DFT results

r2SCAN+U run on Tl3NpI2Br6 [No. 12] finished: formation energy = -1.1 eV per atom
r²SCAN run on La8Zn2Sn [No. 12] finished: formation energy = -0.3 eV per atom
r²SCAN run on RuRhInSn [No. 47] finished: formation energy = -0.3 eV per atom
r2SCAN+rVV10 run on Pr5Bi3 [No. 193] finished: formation energy = -1.0 eV per atom